First-principles data

We ran PET-OMAD-S (machine-learned potential) on YAuTe2 (space group R-3m) and found that its shear modulus (VRH average) is 5.95 GPa, its Hill-averaged Young's modulus is 16.95 GPa and its Voigt-Reuss-Hill Poisson ratio ν_VRH is 0.424.

We ran MACE-MPA-0 (machine-learned potential) on HfMo3C2N2 (space group P3m1) and found that its shear modulus (VRH average) is 114.1 GPa, its Hill-averaged Young's modulus is 303.1 GPa, its single-crystal elastic constant C11 is 425.8 GPa, its single-crystal elastic constant C12 is 186.9 GPa, its single-crystal elastic constant C13 is 225.8 GPa and its single-crystal elastic constant C33 is 545.8 GPa.

When MgZn5S2Te4 (space group Cm) is calculated with PET-OMat-S+D3(BJ) (machine-learned potential), the shear modulus (VRH average) is 23.34 GPa, the Hill-averaged Young's modulus is 61.03 GPa, the largest normal-mode wavenumber at the simulation cell's Brillouin-zone center is 333.1 cm-1, the E_mix (ref. Zn3STe2 and Mg3STe2, both Imm2) is -9.070 meV/atom, the Voigt-Reuss-Hill Poisson ratio ν_VRH is 0.307 and the longitudinal sound velocity v_l (polycrystalline) is 4.094 km/s.

We ran MACE-MPA-0 (machine-learned potential) on ScHfN2 (space group P63/mmc) and found that its shear modulus (VRH average) is 148.7 GPa, its Hill-averaged Young's modulus is 363.3 GPa, its single-crystal elastic constant C11 is 465.4 GPa, its single-crystal elastic constant C12 is 119.2 GPa, its single-crystal elastic constant C13 is 84.33 GPa and its single-crystal elastic constant C33 is 455.8 GPa.

We ran MACE-MPA-0 (machine-learned potential) on VMnIrPt (space group Pmmm) and found that its shear modulus (VRH average) is 132.8 GPa, its Hill-averaged Young's modulus is 331.8 GPa, its Voigt-Reuss-Hill Poisson ratio ν_VRH is 0.249, its longitudinal sound velocity v_l (polycrystalline) is 5.216 km/s, its v_t (polycrystal) is 3.017 km/s and its Debye temperature from elastic constants is 413.4 K.

We ran SevenNet-l3i5 (machine-learned potential) on CaRuAs (space group P-6m2) and found that its shear modulus (VRH average) is 13.68 GPa, its Hill-averaged Young's modulus is 38.46 GPa, its single-crystal elastic constant C11 is 172.5 GPa, its single-crystal elastic constant C12 is 150.5 GPa, its single-crystal elastic constant C13 is 49.56 GPa and its single-crystal elastic constant C33 is 38.82 GPa.

When CoRh2Ni (space group I-4m2) is calculated with SevenNet-l3i5 (machine-learned potential), the shear modulus (VRH average) is 70.06 GPa, the Hill-averaged Young's modulus is 192.8 GPa, the single-crystal elastic constant C11 is 301.5 GPa, the single-crystal elastic constant C12 is 277.7 GPa, the single-crystal elastic constant C13 is 205.7 GPa and the single-crystal elastic constant C33 is 348.6 GPa.

When MgCdHg3S5 (space group R3m) is calculated with PET-OMat-S (machine-learned potential), the shear modulus (VRH average) is 17.32 GPa, the Hill-averaged Young's modulus is 46.72 GPa, the single-crystal elastic constant C11 is 81.10 GPa, the single-crystal elastic constant C12 is 39.81 GPa, the single-crystal elastic constant C13 is 34.24 GPa and the single-crystal elastic constant C33 is 83.32 GPa.

When BaAl2S4 (barium thioaluminate) (space group I422) is calculated with GGA-PBEsol, the shear modulus (VRH average) is 21.20 GPa, the Hill-averaged Young's modulus is 53.30 GPa, the single-crystal elastic constant C11 is 59.13 GPa, the single-crystal elastic constant C12 is 18.86 GPa and the single-crystal elastic constant C13 is 19.12 GPa.

When Sc2TiAl (space group Fm-3m) is calculated with PET-OMat-S (machine-learned potential), the shear modulus (VRH average) is 26.70 GPa, the Hill-averaged Young's modulus is 71.23 GPa, the single-crystal elastic constant C11 is 81.49 GPa, the single-crystal elastic constant C12 is 66.52 GPa, the single-crystal elastic constant C44 is 57.88 GPa and the Voigt-Reuss-Hill Poisson ratio ν_VRH is 0.334.

We ran GGA-PBEsol on SrCuSeF (space group P4/nmm) and found that its shear modulus (VRH average) is 30.13 GPa, its Hill-averaged Young's modulus is 78.71 GPa, its single-crystal elastic constant C11 is 132.4 GPa, its single-crystal elastic constant C12 is 31.71 GPa and its single-crystal elastic constant C13 is 50.50 GPa.

We ran SevenNet-0 (machine-learned potential) on RbCrSe2 (space group I-4m2) (remark: doubtful: it relaxed to a cell whose proportions differ from the given one's by over 8%) and found that its shear modulus (VRH average) is 9.55 GPa, its Hill-averaged Young's modulus is 24.85 GPa, its single-crystal elastic constant C11 is 41.39 GPa, its single-crystal elastic constant C12 is 5.30 GPa, its single-crystal elastic constant C13 is 15.42 GPa and its single-crystal elastic constant C33 is 32.17 GPa.

We ran GGA-PBEsol on Au2InGaTe4 (space group I-42m) and found that its shear modulus (VRH average) is 16.27 GPa, its Hill-averaged Young's modulus is 44.20 GPa, its single-crystal elastic constant C11 is 65.52 GPa, its single-crystal elastic constant C12 is 45.27 GPa, its single-crystal elastic constant C13 is 45.98 GPa and its single-crystal elastic constant C33 is 64.17 GPa.

We ran r²SCAN on Cd2Sn2NAs3 (space group C2) and found that its shear modulus (VRH average) is 27.39 GPa, its Hill-averaged Young's modulus is 72.21 GPa, its Voigt-Reuss-Hill Poisson ratio ν_VRH is 0.318, its longitudinal sound velocity v_l (polycrystalline) is 4.155 km/s, its v_t (polycrystal) is 2.146 km/s and its Debye temperature from elastic constants is 246.4 K.

We ran PET-OMAD-S (machine-learned potential) on TiV2TaC4 (space group Pmm2) and found that its shear modulus (VRH average) is 166.6 GPa, its Hill-averaged Young's modulus is 417.2 GPa, its Voigt-Reuss-Hill Poisson ratio ν_VRH is 0.252, its longitudinal sound velocity v_l (polycrystalline) is 7.844 km/s, its v_t (polycrystal) is 4.514 km/s and its Debye temperature from elastic constants is 701.8 K.

In experiments on Bi2O2Se (I4/mmm) at ambient pressure, the Young's modulus is 59.9 GPa. When Bi2O2Se (bismuth oxyselenide) (space group I4/mmm) (at 5 GPa) is calculated with r²SCAN, the shear modulus (VRH average) is 41.41 GPa, the Hill-averaged Young's modulus is 110.4 GPa, the single-crystal elastic constant C11 is 195.2 GPa, the single-crystal elastic constant C12 is 99.28 GPa and the single-crystal elastic constant C13 is 64.69 GPa.

We ran PET-OMAD-S (machine-learned potential) on W4Ag (space group I4/m) and found that its shear modulus (VRH average) is 80.63 GPa, its Hill-averaged Young's modulus is 218.8 GPa, its single-crystal elastic constant C11 is 342.2 GPa, its single-crystal elastic constant C12 is 177.7 GPa, its single-crystal elastic constant C13 is 224.4 GPa and its single-crystal elastic constant C33 is 374.6 GPa.

We ran GGA-PBEsol on Li2HgGeS2Te2 (space group Fmm2) and found that its shear modulus (VRH average) is 12.99 GPa, its Hill-averaged Young's modulus is 34.30 GPa, its Voigt-Reuss-Hill Poisson ratio ν_VRH is 0.320, its longitudinal sound velocity v_l (polycrystalline) is 3.135 km/s, its v_t (polycrystal) is 1.612 km/s and its Debye temperature from elastic constants is 183.4 K.

We ran PET-MAD-S 1.6+D3(BJ) (machine-learned potential) on TlClBr2 (space group P1) and found that its shear modulus (VRH average) is 5.41 GPa, its Hill-averaged Young's modulus is 14.30 GPa and its Voigt-Reuss-Hill Poisson ratio ν_VRH is 0.320.

We ran GGA-PBEsol on Na2Ni2PdSe4 (space group C2/m) and found that its shear modulus (VRH average) is 9.04 GPa, its Hill-averaged Young's modulus is 24.65 GPa, its largest normal-mode wavenumber at the simulation cell's Brillouin-zone center is 309.9 cm-1, its E_mix (ref. Na2Pd3Se4 and Na2Ni3Se4, both Fmmm) is -1.462 meV/atom, its Voigt-Reuss-Hill Poisson ratio ν_VRH is 0.363 and its longitudinal sound velocity v_l (polycrystalline) is 2.827 km/s.

We ran HSE06+D3(BJ) on TlGaO2Cl2 (space group C2/c) and found that its shear modulus (VRH average) is 21.52 GPa, its Hill-averaged Young's modulus is 54.96 GPa, its largest normal-mode wavenumber at the simulation cell's Brillouin-zone center is 712.0 cm-1, its E_mix (ref. TlOCl and GaOCl, both Pmmn) is 9.744 meV/atom and its Voigt-Reuss-Hill Poisson ratio ν_VRH is 0.277.

When ordered Sn0.25Ge0.125Si0.625 (space group P-42m) is calculated with PET-MAD-S 1.6 (machine-learned potential), the shear modulus (VRH average) is 39.60 GPa, the Hill-averaged Young's modulus is 99.96 GPa, the single-crystal elastic constant C11 is 107.0 GPa, the single-crystal elastic constant C12 is 51.84 GPa, the single-crystal elastic constant C13 is 50.66 GPa and the single-crystal elastic constant C33 is 109.8 GPa.

When In2AlGaSe4 (space group P1) is calculated with SevenNet-0 (machine-learned potential), the shear modulus (VRH average) is 7.28 GPa, the Hill-averaged Young's modulus is 18.62 GPa, the largest normal-mode wavenumber at the simulation cell's Brillouin-zone center is 348.8 cm-1, the Voigt-Reuss-Hill Poisson ratio ν_VRH is 0.278, the longitudinal sound velocity v_l (polycrystalline) is 2.272 km/s and the v_t (polycrystal) is 1.259 km/s.

We ran PET-MAD-S 1.6 (machine-learned potential) on YScSe2 (space group R3m) and found that its shear modulus (VRH average) is 50.42 GPa, its Hill-averaged Young's modulus is 125.7 GPa, its single-crystal elastic constant C11 is 136.8 GPa, its single-crystal elastic constant C12 is 41.39 GPa, its single-crystal elastic constant C13 is 61.95 GPa and its single-crystal elastic constant C33 is 140.9 GPa.